Simulation summary

r2SCAN run on Mo5SiB2 in I4/mcm finished: total magnetic moment per atom = 0.00 Bohr magnetons per atom